rev-vdW-DF2 gives an ordered monolayer of the phosphonic acid C12H27O3P (R-PO(OH)2 → RPO3* + H2, R = dodecyl) on Cu(111) (clean surface) (remark: not checked against measurements; a small difference, which magnifies errors; at one density or more, includes a rearrangement of the surface; at one density or more, without spin, though the layer may be magnetic) a reaction energy per added molecule (on going from 4.55 to 5.21 per nm², negative if favourable) of 1.6 eV.